{"compound": "RhSn", "space_group": "P2_13", "method": "SCAN", "remark": "doubtful: it includes the strain energy of another functional's geometry", "ΔEf [eV/atom]": -0.47}